Computed values

r²SCAN+D3(BJ) gives the (110) surface plane of monoclinic In₂PdSc (space group C2/m) (11.2 Å film) (remark: doubtful: it includes the strain energy of another functional's geometry) a surface energy of 1.34 J/m2.
GGA-PBEsol gives the (010) surface plane of orthorhombic Ag₂AsSe₃ (space group Imm2) (6.0 Å film) a surface energy of 0.25 J/m2.
WC gives the (110) surface plane of Heusler MgPd₂Sb (9.1 Å film) (remark: doubtful: it includes the strain energy of another functional's geometry) a surface energy of 0.82 J/m2.
r²SCAN+SOC gives the (100) surface plane of orthorhombic Bi₂GeRh₃ (space group Cmc2₁) (5.8 Å film) (remark: doubtful: it includes the strain energy of another functional's geometry) a surface energy of 0.71 J/m2.
HSE gives the (101̄0) surface plane of rhombohedral AuMg₄PdPt₂ (space group R3̄m) (3.9 Å film) (remark: doubtful: it includes the strain energy of another functional's geometry) a surface energy of 1.27 J/m2.
HISS predicts that the (110) surface plane of tetragonal GaHf₂Nb (space group P4/mmm) (4.9 Å film) (remark: doubtful: it includes the strain energy of another functional's geometry) has a surface energy of 2.06 J/m2.
optB88-vdW predicts that the (10-10) surface of W6Ag (space group R-3) (3.4 Å film) (remark: doubtful: it includes the strain energy of another functional's geometry) has a surface energy of 2.63 J/m2.
GGA-PBEsol predicts that the (010) surface plane of monoclinic MoO₅V (space group Cm) (5.6 Å film) has a surface energy of 0.64 J/m2.
GGA-PBEsol gives the (010) surface plane of orthorhombic AsNiS (space group Pca2₁) (11.2 Å film) (remark: doubtful: a label or description may not fit the structure that was computed) a surface energy of 0.81 J/m2.
MACE-MPA-0 (machine-learned potential) gives the (100) surface plane of tetragonal CoSiZr (space group P4/nmm) (9.3 Å film) a surface energy of 2.41 J/m2.
HSEsol gives the (110) surface plane of tetragonal Cu₄MoPt₅ (space group P4/mmm) (7.8 Å film) (remark: doubtful: it includes the strain energy of another functional's geometry) a surface energy of 2.28 J/m2.
PET-MAD-S 1.6+D3(BJ) (machine-learned potential) gives the (100) surface plane of tetragonal Al₄GaN₅ (space group I4̄) (3.5 Å film) a surface energy of 3.85 J/m2.
PET-OMAD-S (machine-learned potential) predicts that the (101) surface of InGa2Te4 (space group I-42m) (16.3 Å film) has a surface energy of 0.24 J/m2.
GGA-PBEsol predicts that the (110) surface plane of cubic InPtZn (space group F4̄3m) (8.7 Å film) has a surface energy of 1.02 J/m2.
GGA-PBEsol predicts that the (110) surface plane of orthorhombic BaGa₂Si₂ (space group Cmcm) (11.9 Å film) has a surface energy of 0.91 J/m2.
r²SCAN+rVV10 predicts that the (112̄0) surface plane of rhombohedral MgPbS₂ (space group R3̄m) (9.7 Å film) has a surface energy of 0.77 J/m2.
LDA predicts that the (010) surface plane of monoclinic InIr (space group C2/m) (6.7 Å film) (remark: doubtful: it includes the strain energy of another functional's geometry) has a surface energy of 1.70 J/m2.
GGA-PBEsol gives the (110) surface plane of orthorhombic Pt₃Rb₂S₄ (space group Fmmm) (11.0 Å film) a surface energy of 0.92 J/m2.
r²SCAN predicts that the (100) surface plane of monoclinic Co₂Ni₈Zn (space group C2/m) (6.1 Å film) has a surface energy of 2.78 J/m2.
HSE gives the (10-10) surface of MnNi3Zn2 (space group P-3m1) (3.5 Å film) (remark: doubtful: it includes the strain energy of another functional's geometry) a surface energy of 1.80 J/m2.
GGA-PBEsol gives the (100) surface plane of orthorhombic MgPb₂SSe₂ (space group Imm2) (8.1 Å film) a surface energy of 0.47 J/m2.
vdW-DF2 gives the (001) surface plane of monoclinic Au₆BiSn₂ (space group C2/c) (14.0 Å film) (remark: doubtful: it includes the strain energy of another functional's geometry) a surface energy of 0.22 J/m2.
PET-OMAD-S (machine-learned potential) predicts that the (001) surface plane of β-AlH₄Li (10.4 Å film) has a surface energy of 0.23 J/m2.
optB86b-vdW gives the (10-11) surface of V4W (space group R-3m) (10.6 Å film) (remark: doubtful: it includes the strain energy of another functional's geometry) a surface energy of 3.11 J/m2.
HSE predicts that the (0001) surface plane of trigonal NbW₂ (space group P3̄m1) (11.0 Å film) (remark: doubtful: it includes the strain energy of another functional's geometry) has a surface energy of 3.37 J/m2.
SevenNet-l3i5 (machine-learned potential) gives the (112̄0) surface plane of rhombohedral NiPt₃ (space group R3̄m) (5.4 Å film) a surface energy of 1.66 J/m2.
SCAN+rVV10 gives the (100) surface plane of orthorhombic Al₂As₂In₃P₃ (space group Imm2) (8.2 Å film) (remark: doubtful: it includes the strain energy of another functional's geometry) a surface energy of 0.83 J/m2.
r²SCAN predicts that the (010) surface of Pt7Cu5 (space group C2/m) (8.1 Å film) has a surface energy of 2.12 J/m2.
HISS predicts that the (112̄0) surface plane of hexagonal OSc₂Zr (space group P6₃/mmc) (6.3 Å film) (remark: doubtful: it includes the strain energy of another functional's geometry) has a surface energy of 1.38 J/m2.
GGA-PBEsol gives the (100) surface plane of cherepanovite (AsRh) (11.2 Å film) a surface energy of 1.78 J/m2.
r²SCAN gives the (001) surface plane of monoclinic GaInTe₃ (space group P2₁/c) (16.6 Å film) a surface energy of 0.29 J/m2.
r²SCAN+SOC gives the (100) surface plane of orthorhombic GeLaNRu₂ (space group Cmcm) (3.9 Å film) (remark: doubtful: it includes the strain energy of another functional's geometry) a surface energy of 1.56 J/m2.